We ran r2SCAN+rVV10 on RbLuZnSe3 (Cmcm) and found that its Fröhlich coupling α of the holes is 2.16, its binding of the holes' large polaron is 47.8 meV, its mass of the holes' large polaron is 0.969 mₑ, its mean energy of the longitudinal polar phonons is 22 meV and its static permittivity behind the polarons is 10.6.